At the transition-state theory on optB88-vdW//r²SCAN+rVV10 (no better than guessing on published processes) level, the initial uptake of dichlorobis(cyclopentadienyl)hafnium with no inhibitor on Co(0001) (clean) vs. a-SiO2 (4.1 OH nm⁻²) (precursor at 10 Pa) (remark: r2SCAN+rVV10 missed its lab check on sticking probabilities; first steps on ideal surfaces, not a film's selectivity; one patch of a glass that a learned potential made; the limits are for a further step that takes 1 s or no time; the reference surface relaxed to a lower form; the slab has a lower form; this approach missed its lab check on selectivity; uptake on Co(0001) may be too high; uptake on SiO2 may be too low) shows a lower bound on log10(r_uptake on Co(0001) / r_uptake on SiO2) at 150 °C of 0.0 and an upper bound on log10 of the uptake-rate ratio, Co(0001) to SiO2, at 150 °C of 1.1.